When Cs1 P1 S6 Ta1 in P2$_1$/c, monoclinic is calculated with r2SCAN+rVV10, the effective mass of electrons is 11.00 mₑ.
We ran r²SCAN on Ca3 O6 Se1 in R$\bar{3}$, rhombohedral and found that its effective mass of electrons is 0.79 mₑ.
When Cl6 In1 Rh1 in C2, monoclinic is calculated with r2SCAN+rVV10, the effective mass of electrons is 2.90 mₑ.
We ran r2SCAN+rVV10 on C$_{18}$H$_{16}$CuNa$_2$O$_{16}$ in P$\bar{1}$, triclinic and found that its effective mass of electrons is 47.00 mₑ.
We ran r²SCAN on Ga1 Hg2 Li1 S4 in I$\bar{4}$2m, tetragonal and found that its effective mass of electrons is 0.19 mₑ.
We ran r2SCAN+U on Cl5 Cs2 F1 U1 in Cm, monoclinic and found that its effective mass of electrons is 21.00 mₑ.
When Hf3 O12 Sr4 Ti1 in P$\bar{1}$, triclinic is calculated with r²SCAN, the effective mass of electrons is 0.93 mₑ.
When Y$_2$S$_3$ (yttrium sulfide) in C2/m, monoclinic is calculated with r2SCAN+rVV10, the effective mass of electrons is 0.47 mₑ.
We ran r2SCAN+U on BiCrO$_3$ (bismuth chromite) in C2/c, monoclinic and found that its effective mass of electrons is 0.40 mₑ.
We ran r²SCAN on Ag1 O4 Rb1 Se1 in P6$_3$, hexagonal and found that its effective mass of electrons is 0.49 mₑ.
When Cd1 Ge1 La2 O6 in R$\bar{3}$, rhombohedral is calculated with r²SCAN, the effective mass of electrons is 0.55 mₑ.
We ran r2SCAN+rVV10 on In3AsSe3 in Pmn21 and found that its effective mass of electrons is 0.12 mₑ.
We ran r²SCAN on Nb1 O6 Pb1 Ta1 in P$\bar{3}$1c, trigonal and found that its effective mass of electrons is 1.30 mₑ.
We ran r2SCAN+U on Co1 Cr2 Ge1 O6 in R3, rhombohedral and found that its effective mass of electrons is 2.20 mₑ.
When O8 Ra2 Rh3 in P$\bar{1}$, triclinic is calculated with r²SCAN, the effective mass of electrons is 5.60 mₑ.
We ran r2SCAN+U on RbBaMoF6 in P-31c and found that its effective mass of electrons is 0.56 mₑ.